DFT results

DFT (r2SCAN) predicts that C_Si with additional H near the SiO$_2$/Si(001) interface of model 3 (3.6 Å on the silicon side of interface no. 1) (remark: one site in one model; this method missed its lab check) has a d(C-H), q = 0 of 1.114 Å, a harmonic C-H stretch wavenumber, charge state 0 of 2690 cm⁻¹, an anharmonically corrected C-H stretching frequency, q = 0 of 2402 cm⁻¹, a harmonic C-D stretch wavenumber at charge state 0 of 1975 cm⁻¹ and an anharmonic C-deuterium stretching vibrational frequency in the 0 charge state of 1827 cm⁻¹.